DFT results

With r2SCAN, we obtain for LuPdGe (P-62m) an energy above competing phases of 89 meV/atom and a states at Fermi level of 0.31 per eV per atom.
Calculations on BeScBr (P-3m1) with r²SCAN+rVV10 yield an energy above competing phases of 29 meV/atom and a states at Fermi level of 0.57 per eV per atom.
Calculations on Ni2BH (I4/mcm) with r2SCAN yield an energy above competing phases of 114 meV/atom and a states at Fermi level of 0.19 per eV per atom.
Calculations on NiCr2Se2S2 (C2/m) with r2SCAN yield an energy above competing phases of 19 meV/atom.
With r2SCAN, we obtain for LiSnSb (P4/nmm) an energy above competing phases of 61 meV/atom and a states at Fermi level of 0.04 per eV per atom.
With r²SCAN+D4, we obtain for LiNb2Se4 (P-3m1) an energy above competing phases of 21 meV/atom and a states at Fermi level of 0.48 per eV per atom.
With r²SCAN+rVV10, we obtain for KCaI3 (R3c) an energy above competing phases of 39 meV/atom.
With r²SCAN+rVV10, we obtain for Zr5Ti9S28 (P2/m) an energy above competing phases of 14 meV/atom and a cohesive energy of 5.42 eV/atom.
Calculations on KYGe4 (P-3m1) with r2SCAN yield an energy above competing phases of 12 meV/atom and a states at Fermi level of 0.11 per eV per atom.
Calculations on CsInF3 (Fm-3m) with r²SCAN+rVV10 yield an energy above competing phases of 51 meV/atom.
With r²SCAN+rVV10, we obtain for NaLi2PH2 (Pmc21) an energy above competing phases of 36 meV/atom.
With r2SCAN, we obtain for MgPd2Ag (Fm-3m) an energy above competing phases of 9 meV/atom and a states at Fermi level of 0.17 per eV per atom.
With r²SCAN+rVV10, we obtain for GaSbCl (P-3m1) an energy above competing phases of 77 meV/atom.
With r²SCAN+D4, we obtain for BiTeO3F (P21) an energy above competing phases of 30 meV/atom.
Calculations on CaLaNiH5 (I4mm) with r2SCAN yield an energy above competing phases of 41 meV/atom and a states at Fermi level of 0.11 per eV per atom.
Calculations on NaCuZrSe3 (Pnma) with r2SCAN yield an energy above competing phases of -25 meV/atom.